| crystal | symmetry | method | maximum first-shell bond length around tantalum [angstrom] |
|---|---|---|---|
| tantalum niobium oxide TaNbO5 | Pmc21 | GGA-PBE | 2.077 |